- SrSi4O9 (space group P-6c2): DFT-PBEsol ΔH$_{f}$ -2.92 eV atom⁻¹
- BaCaZnTe3 (space group Cmcm), +2.25% shear strain between [001] and [100]: DFT-PBEsol strain energy per atom 1.029 meV/atom, tangential stress 0.460 GPa
- Hf2SnS4Se2 (space group P-3m1), +5.4% shear strain between [0001] and [1-100]: HSE06+D3 (remark: without LO-TO splitting) maximum zone-center phonon frequency (no LO-TO splitting) 328 cm⁻¹
- AlTe (aluminium monotelluride) (space group No. 225), +1.5% uniaxial strain along [001], other dimensions held: DFT-PBEsol (remark: without LO-TO splitting) maximum zone-center phonon frequency (no LO-TO splitting) 155 cm⁻¹
- V$_{2}$Pt$_{3}$Ir$_{3}$ (space group No. 187): DFT (LDA) (remark: doubtful: it includes the strain energy of another functional's geometry) ΔH$_{f}$ -0.44 eV atom⁻¹
- Cu2CdSiSSe3 (space group Cm), -0.8% uniaxial strain along [100]: PBE0 (remark: without LO-TO splitting) maximum zone-center phonon frequency (no LO-TO splitting) 482 cm⁻¹
- AgHgAsO4 (space group I-4): PBEsol+D3 calculated energy band gap 0.22 eV
- MnNi$_{5}$ (space group No. 65), +3.38% shear strain between [100] and [010]: DFT-PBEsol density of states within about 0.2 eV of the Fermi energy 1.172 states/eV per atom, spin polarization near E$_{F}$ -18.83 %, largest on-site spin moment 3.030 μ_B, strain energy per atom 5.615 meV/atom, tangential stress 4.992 GPa
- 1T-niobium(IV) sulfide: vdW-DF3-opt1 cell volume per atom 18.7 Å3/atom
- FrBiCl$_{6}$ (space group No. 148): PET-MAD-S 1.6 (machine-learned potential) ΔH$_{f}$ -1.16 eV atom⁻¹
- ordered Ba$_{2}$Zn$_{0.5}$Cd$_{0.5}$ (space group No. 65): DFT-HSE06 density of states within about 0.2 eV of the Fermi energy 0.880 states/eV per atom, Hill shear modulus 9.71 GPa, Hill-averaged Young's modulus 23.64 GPa, Poisson's ratio (Hill) 0.217, v$_{L}$ (polycrystal) 2.494 km s⁻¹, polycrystalline transverse sound velocity 1.499 km s⁻¹
- MoRu$_{2}$Ni (space group No. 123): DFT-r2SCAN density 11.20 g/cm3, mean NN distance 2.637 Å, lattice parameter a 3.807 Å, c 3.650 Å, Mo-site bond length averaged over the 12 nearest neighbours 2.655 Å
- Sr$_{2}$CdCu (space group No. 160): vdW-DF-cx cell volume per atom 33.1 Å3/atom
- Zr6WPt (space group I4/mmm), at 1.5 GPa: r2SCAN+SOC density of states within about 0.2 eV of the Fermi energy 1.011 states/eV per atom
- BaPb$_{3}$Se$_{4}$ (space group No. 65): PET-MAD-S 1.6 (machine-learned potential) Hill shear modulus 24.38 GPa, Hill-averaged Young's modulus 62.25 GPa, Poisson's ratio (Hill) 0.277, v$_{L}$ (polycrystal) 3.326 km s⁻¹, polycrystalline transverse sound velocity 1.849 km s⁻¹, Debye temperature from elastic wave velocities 194.6 K
- Ba$_{2}$Bi$_{2}$S$_{5}$ (space group No. 12): AM05 electron band mass 0.32 mₑ
- Sr2NiCu (space group R3m), on the lattice of Sr2AuCu: DFT-HSE06 density of states within about 0.2 eV of the Fermi energy 0.659 states/eV per atom
- MgMn$_{5}$SSe$_{5}$ (space group No. 8), on the lattice of Ca5MgSSe5: DFT-HSE06 mean NN distance 2.597 Å, Mn-site bond length averaged over the 6 nearest neighbours 2.946 Å
- YCu$_{2}$Ga$_{2}$ (space group No. 139): DFT-PBEsol incompressibility 105 GPa
- In$_{2}$PBi (space group No. 122): vdW-DF2 highest Γ-point phonon frequency of the simulation cell 251.7 cm⁻¹
- ZrSnS3Se (space group P3m1): rVV10 cell volume per atom 24.3 Å3/atom
- Zr2MgIn (space group Pmmm): DFT (LDA) ΔH$_{f}$ -0.21 eV atom⁻¹
- Ag$_{4}$CuAu$_{3}$Bi$_{4}$ (space group No. 121): DFT-r2SCAN density of states within about 0.4 eV of the Fermi energy 0.312 states/eV per atom
- Cu$_{7}$Te (space group No. 225): DFT-r2SCAN bulk resistivity at room temperature 17.7 μΩ-cm